First-principles data

Ti3S2Se2Te2 (P3m1) by rev-vdW-DF2 -> volume 22.9 Å³ per atom
1T-VSe2 (P-3m1) by MGGAC -> net moment 0.35 μB per atom
hexagonal InGaO3 (P63/mmc), +1.5% shear strain between [0001] and [11-20] by HSE -> calculated band gap 3.27 eV [measured: unstrained InGaO3 (β-Ga2O3 type, C2/m): band gap 3.3 eV (approximate)]
ScNbB2 (Amm2) by GGA-PBEsol -> lowest optical phonon at the zone centre (negative if imaginary) 262.6 cm⁻¹, electron-phonon coupling constant λ 0.453, electrons' mean free path at 300 K 3.873 nm
Al2TeSBr2 (P-1) by rVV10 (remark: doubtful) -> mean electron mass 0.50 electron masses
ScCuSi (P63/mmc), +0.8% biaxial strain in the (0001) plane by r²SCAN -> lattice constant a 4.070 Å, lattice constant c 6.684 Å, density 4.732 g/cm³, mean distance to the nearest neighbour 2.527 Å, shortest distance from Sc to its first shell of neighbours 2.883 Å, longest distance from Sc to its first shell of neighbours 2.883 Å [measured: unstrained ScCuSi (TiNiSi type, Pnma): density 4.81 g/cm³ (X-ray density, X-ray diffraction)]
BaNb2O6 (P4/mmm) by r²SCAN -> energy of formation -3.05 eV per atom
MgSn3O4 (I4mm) by rVV10 (remark: doubtful) -> hole mass (harmonic mean over directions) 3.332 m_e
InAl3As2Sb2 (R3m), biaxially strained by +3% in the (0001) plane by HSE -> calculated band gap 0.94 eV
Ga7AlAs7Sb (R3m) by r²SCAN (remark: doubtful: the gap is so narrow that the bands may be crossed or inverted) -> calculated smallest direct gap 0.134 eV
TiHfCAs (P-6m2) by r²SCAN -> energy of formation -1.06 eV per atom
SiSn (Pnnm) by PET-OMAD-S (machine-learned potential) (remark: without LO-TO splitting) -> top optical phonon 438 cm⁻¹